- monoclinic ordered AgBr₀.₅I₀.₅ in C2/m: GGA-PBE lattice parameter a 14.10 Å, cell length b 4.278 Å, c-axis lattice parameter 11.92 Å, density 6.457 g/cm^3, average nearest-neighbor distance ⟨dNN⟩ 2.896 Å, lattice angle β of the conventional cell 114.9 °
- monoclinic PtCu₃Sn₄ in P2/m, point defect Zn(Cu) (site 3 of 3), 8.33% Zn doping: GGA-PBE lattice parameter a 5.213 Å, cell length b 4.248 Å, c-axis lattice parameter 7.209 Å, average bond length at the dopant site (8 nearest neighbors) 2.763 Å, ΔV_atom/V_atom 0.833 %
- LaYO2I2 in Imma: PBE+D3(BJ) lattice parameter a 5.693 Å, cell length b 5.708 Å, c-axis lattice parameter 18.21 Å, density 5.766 g/cm^3, average nearest-neighbor distance ⟨dNN⟩ 2.643 Å, mean interlayer distance 9.104 Å
- orthorhombic ordered Cd₀.₇₅Zn₀.₂₅Se in Pmm2: GGA-PBE lattice parameter a 4.285 Å, cell length b 8.604 Å, c-axis lattice parameter 6.089 Å, density 5.314 g/cm^3, average nearest-neighbor distance ⟨dNN⟩ 2.584 Å, average distance from Se to its 4 nearest neighbors 2.634 Å